Formula  Case  Functional  Remark  Forward reaction barrier [eV]  Backward barrier [eV]  Energy of the final state relative to the initial state [eV]
missing oxygen atom near the interface of o-HfO₂(100) on a-SiO₂  1.9 Å into the amorphous SiO2 from interface 1, total charge 0, reaction: Si-Si + H2O → Si-OH + H-Si  DFT-r2SCAN  one path at one site in one model; the bonds that change differ from those named; not checked against measurements  2.18  1.71  0.47